InGaZnO<sub>4</sub> (amorphous), O atom (bonded to 3 In and 1 Zn; 3.75 Å from the defect) at interstitial H (charge +1; as a hydroxyl; nearest metals In at 2.5 Å, Ga at 2.6 Å, Ga at 2.7 Å, Zn at 2.7 Å and In at 3.0 Å)
functional: r²SCAN
remark: not checked against measurements; a learned potential made the glass; without the cell's charged background, about 0.2 eV higher per unit of positive charge; with the core hole its sign may differ
O 1s binding energy shift without final-state effects, relative to the O average in the defect-free film: 0.11 eV
initial-state oxygen 1s core-electron binding energy minus that of the same atom without the defect: 0.03 eV

moly disilicide [I4/mmm, no. 139], unsupported nanowire of diameter 1.65 nm with its axis along [110], made, 72 atoms per unit cell, composition Mo<sub>24</sub>Si<sub>48</sub>, T = 300 K, transport along the wire axis, projected onto atomic spheres
functional: r²SCAN
remark: the k-mesh may miscount a channel
G<sub>undercoordinated</sub>/G<sub>total</sub> (ballistic): 78.0 %

cubic Y2O3 [Ia-3], As on Y's site, on the 8a site with 6 O neighbours at a mean 2.28 Å
functional: r2SCAN with HSE06 band edges
remark: the host's gap may be too narrow
(+2/0) CTL above the VBM: 2.48 eV
(+2/0) CTL below the CBM: 3.17 eV
(0/-2) CTL above the VBM: 4.38 eV
(0/-2) CTL below the CBM: 1.28 eV

a-InZnO (In:Zn = 1:1), Zn atom (bonded to 4 O at 1.90 to 2.01 Å), undefected host, quenched structure no. 4
functional: HSE06 on r2SCAN geometries
remark: such values missed their lab check; a learned potential made the glass
⁶⁷Zn NMR quadrupolar coupling parameter C_Q: 25.3 MHz